Calculated properties

Calculations on S substituting for Al at the Σ9 (221)[1-10] symmetric tilt grain boundary in CsCl-type NiAl (4.06 solute atoms per nm²) with r²SCAN + Landauer transport (remark: this method missed its lab check on pure metals' clean boundaries; a lower structure may exist; the solute changed the boundary's structure; may not be converged) yield a ΔγGB (specific resistance change from the clean GB) of 0.15 fΩ m², a RA of 1.27 fΩ m², a mean electron reflectivity of 57.2 % and a Landauer conductance divided by cross-sectional area of 0.4521 ×10¹⁵ S/m².
Calculations on H2 adsorbed on amorphous SiO2 at a coverage of 4.1 OH/nm² after conversion of one O-H* site to O-Mo(NMe₂)₃* by Mo(NMe₂)₄ with release of HNMe₂ (surface cell area 1.45 nm²) with ωB97M-V//r²SCAN+rVV10 (remark: not checked against measurements; one patch of a glass that a learned potential made; the adsorbed molecule has a nearly broken bond; the slab has a lower form) yield an adsorption energy for molecular (undissociated) adsorption, negative if favourable of 0.13 eV.
With rev-vdW-DF2, we obtain for the band of the bend of SiH bonded to three Si (6 modes per cell) at the reacting site after the step SiHCl3(g) → SiHCl2* + Cl* (at two bonded surface atoms (bare Si and bare Si)) on (110)-oriented silicon with hydrogen surface termination outside the reaction site (1.3 nm² surface cell) (remark: the product may have lower forms) an intensity-weighted harmonic frequency ΣI_iω_i/ΣI_i of 607 cm⁻¹.
With DFT-HSE06, we obtain for LaRuGe (P4/nmm) (r²SCAN geometry) a mean Fermi velocity vF of 4.00 ×10⁵ m/s.
With ωB97M-V//ωB97X-D3(BJ), we obtain for the gas-phase dissociative ionization e⁻ + HfCl4(AsH3) → HfCl4⁺ + AsH3 + 2 e⁻ (remark: not checked against measurements) a thermodynamic threshold (T = 0 K) of 11.69 eV.
Calculations on the aqueous species Co(NH3)5(OH)²⁺ (octahedral structure, 2S + 1 = 1) with B3LYP-D4/C-PCM with 12 explicit outer waters yield an average bond distance between cobalt and ammine nitrogen of 1.975 Å, a Co–O(H) bond length (avg.) of 1.920 Å, a number of H-bonds donated by the solute to the outer waters of 10 and a count of accepted hydrogen bonds from outer-sphere water of 2.
Calculations on a parallel-plate capacitor of wurtzite-type AlN(0001) with both Ta(111) plates grounded (8 cation layers thick, bcc Ta strained to match the film, abrupt interfaces, single domain) with LDA on r²SCAN+rVV10 geometries (remark: not checked against measurements; an electrode reconstructed) yield a through-thickness electric field in the film (positive along P, negative against it) of 0.2 MV/cm.
With r²SCAN+rVV10, we obtain for a free-standing (001) film of 4 cation layers cut from polar orthorhombic (Pca21) Hf0.5Zr0.5O2 (polar axis c, Hf and Zr in alternate planes, with 1 × (OH⁻ added on the positive face and H⁺ added on the negative face) per 26 Å² cell) (remark: the same calculation in HSE06 missed its lab check; sensitive to the arrangement of H; the k-mesh can miss a band edge) an E_vac − E_VBM(bulk) at the positive polar surface of 6.96 eV and an ionisation potential from the bulk valence band maximum at the negatively polarised face of 6.90 eV.
With ωB97X-D3(BJ), we obtain for the Ti(CH3)Cl3 + AlH3 → TiHCl3 + AlH2(CH3) ligand-exchange transition state in the gas phase (spin multiplicity 1, reaction step 1/2) an imaginary frequency magnitude of 211 cm⁻¹, an internuclear distance R(Ti–Al) of the additional bond between the two reactant fragments of 3.02 Å, a Mayer bond order (MBO) of the additional Ti–Al bond linking the reactants of 0.22, an internuclear distance R(Cl–Al) of the additional bond between the two reactant fragments of 2.99 Å, a Mayer bond order (MBO) of the additional Cl–Al bond linking the reactants of 0.14 and a net Hirshfeld charge on the first reactant moiety of -0.05 e.
With r²SCAN+rVV10, we obtain for N/Mo(100) with 1.3 N atoms nm⁻² adsorbed on the originally clean surface (0.79 nm² supercell) (remark: from a provisional projection; r2SCAN+rVV10's magnetism here may be an artefact) a mean ICOHP of the intact Mo–Mo back bonds before modification, for surface Mo bonded to 1 N of the added atoms of -2.16 eV and a final-state average ICOHP of the unbroken back bonds to Mo of surface Mo atoms having 1 added N neighbours of -1.82 eV.
With DFT-r2SCAN, we obtain for a near-interface Ge dangling bond with three Ge–Si back bonds in the SiO2/unstrained Si0.75Ge0.25(001) system (0.6 Å from interface 2 on the Si0.75Ge0.25 side) (remark: one site in one model; one charge is only metastable; the same calculation in HSE06 failed its lab check on Si and SiC) a (+1/0) charge transition level above the VBM of Si0.75Ge0.25 of -0.43 eV.
Calculations on an O atom (bonded to 2 In and 2 Zn; 2.75 Å from the defect) at an O vacancy holding one H (charge +1; as H on metal; the missing O was bonded to 2 In and 1 Zn; nearest metals Zn at 1.8 Å, In at 2.1 Å, Zn at 2.7 Å, In at 2.7 Å and Zn at 2.9 Å) in a-In-Zn-O (cation ratio In:Zn = 1:3) with LAK on r²SCAN geometries (remark: such values missed their lab check; a learned potential made the glass; includes a lasting rearrangement of the glass; the sign means little, as η is near 1) yield a nuclear quadrupole coupling constant C_Q of ¹⁷O of 1.22 MHz.
Calculations on the etch step *Pt + *OH + HF(g) → *Pt-F + H2O(g) (HF turning OH into H2O; once the site has reacted with 1 HF) on Pt(111), with a quarter layer of O in fcc hollows (2×2) (1.07 nm² supercell) with rev-vdW-DF2//r²SCAN+rVV10 (remark: not checked against measurements; its electronic state is in doubt) yield an adsorption energy before reaction (negative if bound) of -0.40 eV, a reaction energy ΔE = E(separated products) − E(separated reactants) of 0.49 eV, a reaction energy from the separated reactants to the separated products, at the best site found of 0.39 eV, a reaction energy before product desorption, relative to the separated reactants of -0.81 eV and a product desorption energy of 1.30 eV.
With r²SCAN-D4//ωB97X-D3(BJ), we obtain for the reactant complex (RC) of the protolysis MoOCl4(g) + H2O2(g) → MoO(OOH)Cl3(g) + HCl(g) (multiplicity = 1) (remark: not checked against measurements) a relative enthalpy ΔH at 298 K (isolated reactants taken as zero) of -53.5 kJ mol⁻¹.
With r²SCAN-D4//ωB97X-D3(BJ), we obtain for the gas-phase ion-pair formation e⁻ + MoCl4(NEt2) → MoCl4⁻ + NEt2⁺ (rearranged) + e⁻ (remark: not checked against measurements) a thermodynamic threshold (T = 0 K) of 4.56 eV.
Calculations on the initial uptake of tricarbonyl(1,3-cyclohexadiene)ruthenium with no inhibitor on pair of bare Ru(0001) and, as its reference, amorphous Al2O3 with 7.2 OH/nm² (P_prec = 10 Pa) with transition-state theory on r²SCAN+rVV10 (no better than guessing on published processes) (remark: this method missed its lab check on sticking probabilities; first steps on ideal surfaces, not a film's selectivity; one patch of a glass that a learned potential made; the slab has a lower form; this approach missed its lab check on selectivity; uptake on Ru(0001) may be too high) yield a log10 of the uptake rate ratio of Ru(0001) to Al2O3 at 150 °C of 12.7, a log10 of the uptake rate ratio of Ru(0001) to Al2O3 at 250 °C of 11.2 and a log10 of the uptake rate ratio of Ru(0001) to Al2O3 at 350 °C of 10.2.